At the vdW-DF-cx level, zirconium at the niobium position (Zr_{Nb}) in IrNbSr in P4/nmm (substituted fraction x = 1/8) shows a DOS within ~0.4 eV of EF of 0.827 states/eV per atom. According to r2SCAN+rVV10, Co4Se4BrCl3 in P1 has an arithmetic mean of the Voigt and Reuss shear moduli of 21.93 GPa, an E_VRH of 55.32 GPa, a mixing enthalpy with respect to C2/m CoSeBr and C2/m CoSeCl of 1.866 meV per atom and a Hill-averaged Poisson ratio of 0.262. At the PBEsol level, PbHfSr₂O₆ (010) in P2₁/c (thickness t = 8.8 Å) shows a CBM depth below vacuum of 4.55 eV. According to HISS, phosphorus at the oxygen position (P_{O}) (site 1 of 2) in TiPbLa₂O₆ in R3 (substituted fraction x = 1/24) (remark: doubtful) has a calculated widest band gap in the vicinity of the Fermi level of 1.920 eV. At the r²SCAN level, zinc at the cadmium position (Zn_{Cd}) in AlCd₂AgO₄ in I4̄2m (substituted fraction x = 1/8) shows a cell length a of 5.085 Å, a unit-cell parameter c of 8.649 Å, a ⟨d⟩ from the doped site to its 4 NNs of 1.981 Å and a relative change in volume per atom of -2.406 %. At the PBEsol level, ScCdMgLiTe₄ in C2 shows a volume of 33.2 Å3/atom. At the WC level, GaMn₃ in Pm3̄m shows a DOS within ~0.4 eV of EF of 1.341 states/eV per atom, a DOS spin polarization near EF of 45.79 % and a largest on-site spin moment of 1.409 μB. In experiments on GaMn3 (D0_22, I4/mmm), the ordered moment is 3.29 μB (for Mn, 2b site, total magnitude, tilted 21 deg from c-axis, neutron diffraction). At the r²SCAN level, the (100) surface of HfNb2Si2 in P4/mbm (6.8 Å film) shows a mean nearest-neighbour distance of 2.553 Å, a film thickness (nucleus to nucleus) of 5.293 Å and a shortest interatomic distance of 2.431 Å.